Computed values

## monoclinic yttrium iron cobalt boride (YFe3CoB4) [P21/m, monoclinic]
r2SCAN results
formation energy: -0.31 eV/atom